Calculated properties

compound; space group; system; method; compression modulus [GPa]; lab value
InPbTi6; Fm-3m; -; r2SCAN; 102; -
LiTaFe2H6; Fm-3m; no spin; r2SCAN; 174; -
CN3ScTi3; Pm-3m; -; r2SCAN; 268; -
N2NdTi; R-3m; -; PBE; 191; -
Al2FeNi; Fm-3m; -; r2SCAN; 149; -
ScAu2Al; Fm-3m; -; r2SCAN; 129; -
AgInLi2; F-43m; -; r2SCAN; 49; -
ReTa; Fd-3m; -; PBE; 280; -
BaFe2S3; Amm2; -; r2SCAN+rVV10; 45; -
MoNaO4Rb; P3; -; r2SCAN; 30; -
B1 rubidium bromide; -; -; r2SCAN+rVV10; 16; bulk modulus = 13.2 GPa (ultrasonic)
CuMg2; Fddd; -; r2SCAN; 62; -